Simulation summary

LAK on r2SCAN geometries gives a Ga atom (bonded to 5 O at 1.84 to 2.06 Å) in amorphous GaZnO_x (Ga/Zn = 1/1) (sample 1, generated by quenching, no defect introduced) (remark: such values missed their lab check; a learned potential made the glass) a quadrupole coupling C_Q of ⁷¹Ga of -11.2 MHz. RPBE//r2SCAN+rVV10 gives the etch step (*O)2Si(CH3)2 + HF(g) + HF(g) → (*O)2SiF(CH3) + CH4(g) + HF(g) (HF replacing CH3, with a second HF as the proton's relay) on amorphous SiO2 with 4.1 Si-CH3 per nm² (at the Si that starts bonded to O at 1.64, O at 1.65, C at 1.84 and C at 1.85 Å, whose 1.85 Å bond breaks, 1.45 nm² cell) (remark: r2SCAN+rVV10 missed its lab check on barriers; may include the release of crowding strain; one patch of a glass that a learned potential made; one site of one small amorphous model) an activation barrier (from the adsorbed state) of 2.24 eV, a transition-state energy (relative to the separated reactants) of 1.83 eV and a reverse barrier (from the adsorbed products) of 3.32 eV. PBEsol ΔSCF on r2SCAN+rVV10 geometries gives a surface Al atom (bonded to 3 O, and to Cl of the adsorbate; 0.3 Å above the adsorbate-free surface's top heavy atom) beside intact adsorbed MoOCl4 on bare α-Al2O3(0001) (coverage 0.73 per nm²) (remark: its lab check passed, but had no case like this; partly dissociated, with a bond stretched by over 18%; its calibration, in a metal, may not carry over; a bond of the surface opens) a core-level Al 2p3/2 binding energy (from the vacuum level of the adsorbate-free surface, calibrated to one measured line) of 78.59 eV. transition-state theory on HSE06-D3(BJ)//r2SCAN+rVV10 gives the reaction Ru(dmbd)(CO)2* + H2 → RuH(CO)2(dmbd·H)* on amorphous Si3N4 with 4.3 NH2 and 4.3 NH per nm², carrying the product of Ru(dmbd)(CO)3 → Ru(dmbd)(CO)2* + CO (surface cell area 1.16 nm², p = 10 Pa) (remark: not checked against measurements; a higher saddle may lie on the way; its edge-sharing tetrahedra may be unusually reactive; one patch of a glass that a learned potential made; the product can fall back, so it assumes a further step that takes 1 s; the slab has a lower form) a log10 of the net rate per site in s⁻¹, ignoring competing reactions (150 °C) of -12.1, a log10 of the net rate per site in s⁻¹, ignoring competing reactions (250 °C) of -11.8, a log10 of the net rate per site in s⁻¹, ignoring competing reactions (350 °C) of -11.6 and a log10 of the net rate per site in s⁻¹, ignoring competing reactions (450 °C) of -11.5. r2SCAN+rVV10 gives the reaction Si-H* + SiMe3(NMe2) → Si-NMe2* + SiHMe3 (SiMe3(NMe2) = (dimethylamino)trimethylsilane) on Si(110) at 1 ML H coverage (one H on every top-layer Si) (simulation cell cross-section 1.25 nm²) (remark: this method missed its lab check on barriers) an activation barrier (from the adsorbed state) of 2.27 eV and a transition-state energy (relative to the separated reactants) of 1.85 eV. HSE06 on r2SCAN geometries gives an O atom (bonded to 3 In and 1 Zn; 3.83 Å from the defect) (the higher in coupling of 2 such) at an O vacancy (charge +2; the missing O was bonded to 4 In; nearest metals In at 1.8 Å, In at 2.3 Å, In at 2.7 Å, In at 2.7 Å and In at 3.4 Å) in amorphous InZnO_x (In/Zn = 1/1) (remark: such values missed their lab check; a learned potential made the glass; the structure isn't a minimum in HSE06; includes a lasting rearrangement of the glass; the sign means little, as η is near 1) a quadrupole coupling C_Q of ¹⁷O of 2.22 MHz. HSE06 on r2SCAN geometries predicts that an O atom (bonded to 1 In, 1 Ga and 2 Zn; 3.78 Å from the defect) at interstitial H (charge +1; as a hydroxyl; nearest metals Zn at 2.3 Å, Ga at 2.4 Å, In at 2.5 Å, In at 2.8 Å and Zn at 3.0 Å) in InGaZnO$_4$ quenched into the amorphous state at 3 K ps⁻¹ (remark: such values missed their lab check; a learned potential made the glass; includes a lasting rearrangement of the glass) has a quadrupole coupling C_Q of ¹⁷O of -2.69 MHz. rev-vdW-DF2 predicts that acac(ads) + N$_2$H$_4$(ads) → Hacac(ads) + NH$_2$NH(ads) on Mo(321) (Hacac: acetylacetone (enol), acac: acetylacetonate) has a N-H distance in the transition state (breaking bond) of 1.43 Å, a O-H distance in the transition state (forming bond) of 1.18 Å, a magnitude of the transition state's imaginary frequency (rigid slab) of 897 cm-1, a net Bader charge on the adsorbate in the transition state of -1.65 e and a zero-point correction to the forward barrier of -0.15 eV. transition-state theory on RPBE gives a lone Mo adatom on two epitaxial Ag monolayers strained to the in-plane lattice of the underlying Ru(0001) (remark: not checked against measurements; a lower route may have been missed; a lower site may have been missed; the adatom is metastable, as it's lower once it enters or rearranges the surface; the added element's arrangement is assumed; the prefactor is assumed, and may be tenfold off) a rate per path of exchange with a surface atom (25 °C) of 1.2e+10 s⁻¹, a rate per path of exchange with a surface atom (100 °C) of 5.2e+10 s⁻¹ and a rate per path of exchange with a surface atom (250 °C) of 3.1e+11 s⁻¹. PBEsol ΔSCF on r2SCAN+rVV10 geometries predicts that a surface Ti atom (bonded to 5 N, and to P of the adsorbate; 0.1 Å below the adsorbate-free surface's top heavy atom) beside intact adsorbed PH3 on bare TiN(100) surface (adsorbed at an areal density of 0.86/nm²) (remark: its lab check passed, but had no case like this) has a core-level Ti 2p3/2 binding-energy shift (relative to the substrate's own line) of -0.01 eV. ωB97X-D3(BJ) gives gaseous V(O)H3⁻ (doublet, anion of: trihydridooxovanadium) a Hirshfeld spin population on each H atom of 0.01. scalar-relativistic MP2 predicts that an isolated system of one neutral helium atom and one neutral lithium atom (pair energy minus the sum of the isolated-atom energies, lowest state found) (remark: not checked against measurements) has an interaction energy (0.05 Å apart) of 1367.3 eV, an interaction energy (0.07 Å apart) of 891.5 eV, an interaction energy (0.1 Å apart) of 548.8 eV, an interaction energy (0.125 Å apart) of 398.1 eV, an interaction energy (0.15 Å apart) of 303.5 eV and an interaction energy (0.2 Å apart) of 195.7 eV. DFT (r2SCAN) gives V_O + N near the interface of a-HfO$_2$ on a-In$_2$O$_3$ (1.3 angstroms inside the In$_2$O$_3$ (amorphous) from interface 1) (remark: one site in one model; one charge is only metastable; the glass itself may hold the carrier; the same calculation in HSE06 missed its lab check) a transition level above valence band of amorphous In2O3 (0/-1) of 1.36 eV. DFT (r2SCAN) predicts that Cl on Si's site in HfSi2 (Cmcm) (the 4c Si site whose nearest neighbor is Si at 2.39 Å) has a relaxation volume (216-site supercell) of 7.6 Å³, a distance from the defect atom to the nearest Hf atom of 2.61 Å, a displacement of the Cl defect atom from the center of its site of 0.48 Å and a Bader charge of the Cl defect atom of -0.88 e. r2SCAN on HSE06 geometries gives O in an interstitial position next to a B substitutional on C in 4H-SiC (P6$_3$mc, hexagonal) (4H polytype, charge 0, spin 1/2, on the hexagonal site of C, about Cs symmetry, nucleus: B with 1 O at 1.40 Å and 3 Si at 1.89 to 2.09 Å, part of the defect and with the most spin) (remark: this charge is never the stable one) a quadrupole coupling eQVzz/h of ¹¹B of -2.52 MHz and a net spin on the atom (in its Voronoi cell) of 0.434 electrons. ωB97M-V//ωB97X-D3(BJ) gives gaseous Ni(CO)3(NCMe) (name: (acetonitrile)tricarbonylnickel) a C 2p share of the extra electron's orbital in the fragmented anion of 64 %, a O 2p share of the extra electron's orbital in the fragmented anion of 24 %, a share of the extra electron's orbital in the fragmented anion that lies outside the free atoms' occupied shells of 12 % and a root-mean-square radius of the extra electron's orbital in the fragmented anion of 2.3 Å. HSE06 on r2SCAN geometries predicts that F-43m 3C-SiC with Bi impurities filling 3.12% of the C sites (N_Bi = 1.5×10²¹ cm⁻³) (periodically doped with neutral impurities, r2SCAN cell parameters from before doping, excluding SOC) (remark: not checked against measurements) has a number of free electrons per dopant of 1 and a calculated band gap of the undoped host of 2.223 eV. r2SCAN-D4//ωB97X-D3(BJ) gives the reaction SOCl(g) + e⁻ → SO⁺(g) + Cl(g) + 2e⁻ (remark: not checked against measurements) a thermochemical threshold energy at 0 K of 13.03 eV. RPBE ΔSCF on r2SCAN+rVV10 geometries predicts that a Br atom (bonded to In; one of 3 alike) of gaseous indium tribromide (InBr3) (isolated molecular species) (remark: its lab check passed, but lacked some of these elements) has a core-level Br 3d5/2 binding energy (from the vacuum level, calibrated to one measured line) of 75.99 eV and a core-level Br 3d5/2 binding-energy shift (relative to Br bonded to H in gaseous HBr) of -1.37 eV. HSE06 ΔSCF on r2SCAN geometries gives an O atom (neighbours Ga at 1.81 Å (which has 3 O), Ga at 1.90 Å (4 O), Zn at 2.09 Å (4 O); 2.7 Å from the defect) at an O vacancy (charge +2; the missing O was bonded to 2 Ga and 1 Zn; nearest metals Ga at 2.3 Å, Zn at 2.7 Å, Ga at 3.2 Å, Ga at 3.4 Å and Zn at 3.5 Å) in a-In–Ga–Zn–O with cation ratio In:Ga:Zn = 1:3:2 (remark: not checked against measurements; a learned potential made the glass; without the cell's charged background, about 0.2 eV higher per unit of positive charge) a core-level O 1s binding-energy shift (relative to its element's mean in the defect-free film) of 0.57 eV. scalar-relativistic ωB97M-V gives an isolated system of one neutral carbon atom and one neutral vanadium atom (pair energy minus the sum of the isolated-atom energies, lowest state found) (remark: not checked against measurements) an interaction energy (0.35 Å apart) of 857.6 eV, an interaction energy (0.4 Å apart) of 617.8 eV, an interaction energy (0.45 Å apart) of 458.1 eV, an interaction energy (0.5 Å apart) of 343.1 eV, an interaction energy (0.6 Å apart) of 189.0 eV and an interaction energy (0.7 Å apart) of 102.8 eV. r2SCAN+rVV10 predicts that a free-standing (001) film of 7 cation layers cut from monoclinic (P21/c) HfO2 (bare) (remark: not checked against measurements) has a spacing between cation layers 1 and 2 (counted from the surface, mean of both faces) of 2.630 Å, a spacing between cation layers 2 and 3 (counted from the surface, mean of both faces) of 2.621 Å and a spacing between cation layers 3 and 4 (counted from the surface, mean of both faces) of 2.611 Å. r2SCAN+rVV10//PBE0-D3(BJ) gives the gas-phase reaction Ti(CH3CH(CH3)O)4 → Ti(CH3CH(CH3)O)3(CH3) + CH3CHO (remark: not checked against measurements) a reaction enthalpy at 298 K of 197.1 kJ/mol. r2SCAN+rVV10 predicts that tetrakis(dimethylamido)hafnium adsorbed on a full inhibitor layer of hexanethiol (bound by HexSH → C6H13S* + ½ H2; 6.1 per nm²) on clean (110) facet of W (simulation cell cross-section 1.48 nm²) (remark: not checked against measurements) has a molecular adsorption energy (negative if bound) of -0.44 eV. ωB97M-V//ωB97X-D3(BJ) predicts that the gas-phase reaction between MoO$_2$F$_2$ and HCHO yielding the addition product Mo(HCOO)(OH)F$_2$ (remark: not checked against measurements) has a transition-state enthalpy at 298 K (relative to the separated reactants, triplet path, step 1 of 2) of 248.9 kJ/mol. hybrid DFT (HSE06) gives a vacancy of Hf in free-standing monolayer 1T-HfS2 (remark: such values missed their lab check) a transition level above valence band (0/-2) of 1.65 eV, a transition level below conduction band (0/-2) of 0.54 eV and a transition level relative to the vacuum level (0/-2) of -5.41 eV. optB88-vdW//rev-vdW-DF2 predicts that dissociation of adsorbed SiH$_2$F$_2$ into SiHF$_2$* and H* on Si-terminated Mo$_3$Si(110) (remark: the same calculation in rev-vdW-DF2 missed its lab check; no saddle was found on the path; the top lies below the separated reactants or products) has an energy of the proposed path's top above the adsorbed reactant of 0.22 eV and an energy of the proposed path's top relative to the gas-phase reactant of -1.12 eV. rev-vdW-DF2 predicts that the reaction Rh(EtCp)(chd)(g) + 13 (CH3)2NNH2(g) → Rh(s) + 13 CH3NCH2(g) + 13 HCN(g) + 43/2 H2(g) (chd: 1,3-cyclohexadiene) (remark: this method missed its lab check, putting depositions too far uphill) has an electronic reaction energy of 24.32 eV, a reaction free energy with each gas at 1 bar (200 °C) of -5.38 eV, a reaction free energy with each gas at 1 bar (300 °C) of -10.26 eV and a reaction free energy with each gas at 1 bar (400 °C) of -15.21 eV. DFT (r2SCAN) gives 3C-SiC (F-43m) with Sb on 1.56% of the Si sites (7.6×10²⁰ cm⁻³) (periodic array of neutral dopants, at the undoped r2SCAN lattice, no spin-orbit coupling) (remark: the same calculation in HSE06 missed its lab check) an optical effective mass (undoped host with as many electrons in rigid bands) of 0.343 m_e and a unscreened plasma energy (undoped host with as many electrons in rigid bands) of 1.74 eV. ωB97X-D3(BJ) gives the gas-phase reaction WOCl$_4$ + HI → WOCl$_3$I + HCl a W-Cl distance (reacting bond in the first reactant) of 2.28 Å, a W-Cl Mayer bond order (reacting bond in the first reactant) of 1.10, a Hirshfeld charge on the W in the first reactant of 0.69 e, a H-I distance (reacting bond in the second reactant) of 1.61 Å and a H-I Mayer bond order (reacting bond in the second reactant) of 0.99. RPBE on rescaled PBEsol geometries predicts that H atom adsorption on the (111) surface of Cu (Fm$\bar{3}$m, cubic) (unreconstructed stepped (332) surface with 11.7 Å wide terraces separated by close-packed, {111}-microfaceted B steps, one H every 7.6 Å along the step direction) (remark: not checked against measurements; sensitive to the k-mesh) has a binding energy to the step (from its best terrace site to its best step site, positive if it gathers at steps) of 0.07 eV, a change in the step energy per length (on moving the H from the terrace to the step) of -9 meV/Å, a log10 of the ratio of its best step site's occupancy to its best terrace site's (dilute Boltzmann estimate at 25 °C) of 1.1, a log10 of the ratio of its best step site's occupancy to its best terrace site's (dilute Boltzmann estimate at 200 °C) of 0.7 and a log10 of the ratio of its best step site's occupancy to its best terrace site's (dilute Boltzmann estimate at 400 °C) of 0.5. PBEsol (partly with r2SCAN force constants) + T-matrix and Boltzmann transport gives As on Sn's site in rutile SnO2 (P42/mnm) (charge +1, no free-carrier scattering, 1e20 defects/cm³) (remark: the same calculation in r2SCAN missed its lab check on dopants that give free carriers) a mean phonon-defect scattering rate from the mass change alone (1.5 THz) of 0.13 ns⁻¹, a mean phonon-defect scattering rate from the mass change alone (2 THz) of 0.47 ns⁻¹, a mean phonon-defect scattering rate from the mass change alone (3 THz) of 4.3 ns⁻¹, a mean phonon-defect scattering rate from the mass change alone (4 THz) of 16 ns⁻¹, a mean phonon-defect scattering rate from the mass change alone (6 THz) of 16 ns⁻¹ and a mean phonon-defect scattering rate from the mass change alone (8 THz) of 26 ns⁻¹.